DFT results

Formula	Symmetry	Case	Theory	Remark	Result
Ni₂Cu₃Al₃	#189	neutral Al-on-Ni antisite, 24-atom cell	r2SCAN	-	electronic density of states near the Fermi level (within about 0.4 eV) 0.209 states/eV per atom
Au₂AgInSb	#156	neutral Sb-on-In antisite, 30-atom cell	r2SCAN+SOC	-	electronic density of states near the Fermi level (within about 0.4 eV) 0.375 states/eV per atom
VNi2Si3	P-4m2	-	PBEsol	-	electronic density of states near the Fermi level (within about 0.4 eV) 0.655 states/eV per atom
CaNb2Ru3	P4/mmm	-	AM05	-	electronic density of states near the Fermi level (within about 0.4 eV) 0.656 states/eV per atom
CaTi₂Ga₄	#139	-	r2SCAN+SOC	-	electronic density of states near the Fermi level (within about 0.4 eV) 0.706 states/eV per atom
CaLaPd5P2	P4/mmm	-	r2SCAN+SOC	-	electronic density of states near the Fermi level (within about 0.4 eV) 0.234 states/eV per atom
Fe₃Ni	#223	Ni-site Pt, 12.5% Pt	r2SCAN	-	electronic density of states near the Fermi level (within about 0.4 eV) 0.587 states/eV per atom; spin polarization around the Fermi energy -56.02 %; total spin moment ms of the cell 72.68 μB; largest atomic spin magnetic moment 2.865 μB
CoNi₃Au₂Cu₂N₂	#69	-	PBEsol	-	electronic density of states near the Fermi level (within about 0.4 eV) 0.676 states/eV per atom; spin polarization around the Fermi energy -28.28 %; largest atomic spin magnetic moment 1.086 μB; formation energy referenced to the P4/mmm phases of Ni₂AuCuN and Co₂AuCuN 5.176 meV/atom
Ta₉As₂Te₁₆	#1	far pair	optB88-vdW	-	electronic density of states near the Fermi level (within about 0.4 eV) 0.439 states/eV per atom
Ni₅InTe	#123	Te-site Se, 1 in 4	HSE06	-	electronic density of states near the Fermi level (within about 0.4 eV) 0.381 states/eV per atom
AgSnBi	#216	Ag-site Au, 25% Au	BLYP	doubtful	electronic density of states near the Fermi level (within about 0.4 eV) 0.442 states/eV per atom
Mg₄In₄Sn	#139	neutral interstitial Sn, 27-atom cell	rMS-RPBEl	-	electronic density of states near the Fermi level (within about 0.4 eV) 0.387 states/eV per atom